DFT results

We ran r²SCAN on the calcium rhodium gold silicide CaRhAuSi2 (space group I-4m2) and found that its DOS at the Fermi level (SOC included) is 0.57 per eV per atom.